Computed values

Crystal & Case & Method & d(As–In) at the TS (bond formed) [Å] & d(H–Sb) at the TS (bond formed) [Å] & Transition-state interatomic distance of the As–H bond broken in the reaction [Å] & Lower bound on the size of the imaginary frequency along the reaction coordinate at the TS [cm⁻¹] \\
\hline
bare InSb(110) & reaction AsH2C(CH3)3(g) → AsHC(CH3)3* + H* (dissociative adsorption; AsHC(CH3)3 goes to the In atom and H to the Sb atom) at two bonded surface atoms (bare In and bare Sb), in-plane supercell area 1.80 nm² & r2SCAN+rVV10 & 2.67 & 1.90 & 1.97 & 538 \\